First-principles data

BiGaO3/KNbO3 heterojunction, pseudomorphic on KTaO3(001) by a dielectric-dependent hybrid + SOC => valence band step from KNbO3 to BiGaO3 0.628 eV, computed bandgap of BiGaO3 2.97 eV, computed bandgap of KNbO3 2.90 eV
Cd4OS3 (331) (space group P-43m, No. 215) by r2SCAN (remark: may be polar) => surface formation energy 0.59 J/m²
Ca0.5Pb0.5TiO3/NaTaO3 on LaAlO3(001) by a dielectric-dependent hybrid + SOC => valence band step from NaTaO3 to Ca0.5Pb0.5TiO3 2.05 eV, computed bandgap of Ca0.5Pb0.5TiO3 2.05 eV, computed bandgap of NaTaO3 4.47 eV
cubic Ge (100) on top of tetragonal Cu2WS4 (001) by r2SCAN+rVV10 with HSE06 band edges => valence band step from Cu2WS4 to Ge 1.56 eV, conduction band step from Cu2WS4 to Ge -0.0673 eV
Mn2AlB2 MAB phase (space group Cmmm, No. 65) by rev-vdW-DF2 => mass density 5.84 g cm⁻³, energy above the lowest-energy combination of other phases -68 meV/atom, electronic density of states at the Fermi level N(E_F) 0.37 per eV per atom
Au(111) on Y2SiO5(001) (X2 oxyorthosilicate structure) by r2SCAN+rVV10 (remark: this method failed a lab check: a work of adhesion's change between two substrates) => work of separation W_sep 0.760 J/m², work of adhesion (lesser of the work of separation and twice the metal surface energy) 0.764 J/m², equilibrium wetting angle θ_eq 112 deg
NaLa2(CO3)3F (space group P-6m2) by r2SCAN => G-modulus 38 GPa, elastic modulus (E) 101 GPa
rhombohedral Cs2O (0001) with a monoclinic CaGa4O7 (100) overlayer by r2SCAN+rVV10 => work of separation W_sep 0.737 J/m², shortest interatomic distance across the interface 2.11 Å, interface dipole (ID) 1.76 eV
bcc Nb (111)/trigonal La2O2S (0001) Schottky contact by r2SCAN+rVV10 with HSE06 band edges (remark: this method failed a lab check: a barrier's change between two metals on one substrate) => Schottky barrier Φ_n 0.884 eV, Schottky barrier Φ_p 3.20 eV
SiC (110) (F-43m) with a rhombohedral RbHoS2 (10-14) overlayer by r2SCAN+rVV10 => work of separation W_sep 1.28 J/m², shortest interatomic distance across the interface 2.28 Å, interface dipole (ID) -2.14 eV
orthorhombic Si2CN4 (100) with a tetragonal InBi (001) overlayer by r2SCAN+rVV10 (remark: this method failed a lab check: work of separation) => work of separation W_sep 0.356 J/m²
P42/mnm CoF2(100) on I4/mmm Cs2HgO2(001) by r2SCAN+rVV10 with HSE06 band edges => valence band step from Cs2HgO2 to CoF2 -2.56 eV, conduction band step from Cs2HgO2 to CoF2 -1.00 eV
rhombohedral As (0001) with a γ′-Cu3Al (100) overlayer, fit 2 by r2SCAN+rVV10 => work of separation W_sep 0.927 J/m², shortest interatomic distance across the interface 2.35 Å, contact potential difference V_CPD 0.508 eV
tetragonal CoPt (101) with a body-centered tetragonal In (110) overlayer, fit 4 by r2SCAN+rVV10 => work of separation W_sep 2.36 J/m², shortest interatomic distance across the interface 2.64 Å, contact potential difference V_CPD -1.15 eV
Cu with Ir in solid solution (800 K) by r2SCAN => ΔG_seg (bulk → GB) -0.123 eV, segregation energy at the most favourable site -0.261 eV, misfit volume ΔV 3.79 Å³
cubic Si (110) with a L21 Co2FeAl (110) overlayer by r2SCAN+rVV10 => shortest interatomic distance across the interface 2.21 Å, interface dipole (ID) -0.0336 eV